Computed values

Formula; Case; Method; Remark; Result
fluorine interstitial defect in a-Ga-Zn-O, Ga/Zn = 5/1; EF = E_CBM, μ = ½E(F₂); DD-PBE0; "a learned potential made the glass; not checked against measurements"; std. dev. of formation energy over sites, q = -1 0.17 eV
H-occupied O vacancy in amorphous In-Al oxide with In:Al = 2:1; EF = EC, with ½O₂ and ½H₂ as reference states; HSE06 (relaxed in HSE06); "a learned potential made the glass; not checked against measurements"; std. dev. of formation energy over sites, q = +1 0.17 eV
fluorine-on-oxygen substitutional defect in amorphous indium-gallium-zinc oxide (In:Ga:Zn molar ratio of 5:1:3); EF = EC, with ½F₂ and ½O₂ as reference states; HISS; "a learned potential made the glass; not checked against measurements; some sites trap no further electrons"; std. dev. of formation energy over sites, q = +1 0.38 eV
O-vacancy defect in a-In-Sn-Zn-O of metal composition In:Sn:Zn = 4:1:1 (atomic); EF = E_CBM, μ = ½E(O₂); HSE06 (relaxed in HSE06); "a learned potential made the glass; not checked against measurements; some of its traps are shallow in r2SCAN, and may ionise in a larger cell; at some sites another trap is over 1 eV lower"; std. dev. of formation energy over sites, q = 0 0.56 eV
H-occupied O vacancy in amorphous Sn-Zn oxide with Sn:Zn = 1:2; EF = EC, with ½O₂ and ½H₂ as reference states; DD-PBE0; "a learned potential made the glass; not checked against measurements"; std. dev. of formation energy over sites, q = +1 0.27 eV
Cl on O's site in amorphous In-Ga-Zn oxide (In:Ga:Zn = 1:1:2); Fermi level at the conduction band minimum, against ½Cl2 and ½O2; HSE06 (relaxed in HSE06); "a learned potential made the glass; not checked against measurements"; std. dev. of formation energy over sites, q = +1 0.49 eV
vacant O site in amorphous Ga–Sn oxide (Ga:Sn = 1:1); EF = E_CBM, μ = ½E(O₂); HSE06 (relaxed in HSE06); "a learned potential made the glass; not checked against measurements; some of its traps are shallow in r2SCAN, and may ionise in a larger cell; at some sites another trap is over 1 eV lower"; std. dev. of formation energy over sites, q = 0 0.56 eV
chlorine interstitial defect in a-In-Ga-O, In/Ga = 1/2; EF = E_CBM, μ = ½E(Cl₂); DFT (r2SCAN); "a learned potential made the glass; not checked against measurements"; std. dev. of formation energy over sites, q = -1 0.16 eV